First-principles data

- rhombohedral Zn₄Pt₁₁Mg₁₂ (R-3m), spin polarization neglected: r²SCAN enthalpy of formation -0.68 eV per atom
- tetragonal Hf₂GeSiO₈ (I-4m2): DD-r2SCANH with spin-orbit coupling DD-r2SCANH minimum direct gap minus fundamental gap 0.00 eV